Calculated properties

Task: estimate the r²SCAN result for interstitial P in zinc-blende GeSi in F-43m (ordered model, charge +1).
Answer: P–Si interatomic distance (3 closest Si neighbours) 2.35 angstrom and P–Ge interatomic distance (3 closest Ge neighbours) 2.51 angstrom

Task: estimate the GGA-PBEsol result for a P_N center in β-silicon nitride (6h N site, charge +1, 1 unpaired electron) (remark: its small supercell probably lowers the symmetry).
Answer: P–Si interatomic distance (2 closest Si neighbours) 2.10 angstrom and interatomic distance r(P–Si) to the 3rd closest Si atom 2.18 angstrom